Task: estimate the DFT (r2SCAN) result for the Li2La3Rh7 (10-14) surface in No. 166.
Answer: work function φ 2.96 eV

Task: estimate the DFT-PBE result for the ZrSi2-type hafnium disilicide (021) surface.
Answer: work function φ 4.72 eV
Experiment gives HfSi2 (Cmcm) a work function of 4.51 eV (298 K).

Q: What does DFT (r2SCAN) give for the WON (011) surface in No. 14?
A: The work function φ is 4.75 eV.

Task: estimate the DFT (r2SCAN) result for the Ba2PdAg (331) surface in No. 225.
Answer: work function φ 2.32 eV